TaNbCN (Pm), substitutional O on the C site (O<sub>C</sub>) (next to 2 Nb and 4 Ta), doped with 25% oxygen | AM05 | density of states within about 0.4 eV of the Fermi level: 0.348 states/eV per atom
TiMoSi (Ima2) | r2SCAN+D3(BJ)-ATM | density of states within about 0.4 eV of the Fermi level: 0.699 states/eV per atom